Calculated properties

PBEsol on HSE06 geometries run on tetragonal SrTiO3 (I4/mcm, tetragonal), silver on the titanium site, charge 0, spin 1/2, about C1 symmetry, nucleus: Sr with 12 O at 2.57 to 2.95 Å, 3.39 Å from the atom with the most spin, mean of 2 alike (remark: this charge is never the stable one; some of the distortion may be the host's own; the isotropic part lacks core polarization) finished: ⁸⁷Sr Fermi contact constant a = 0.79 MHz, dipolar hyperfine coupling constant T of ⁸⁷Sr (A∥ = a_iso + 2T) = -0.02 MHz